crystal, symmetry, method, inverse range of the screening [Å⁻¹]
Ag2CdSiTe3S, #8, a fit to the RPA's screening (on r2SCAN's bands), 1.19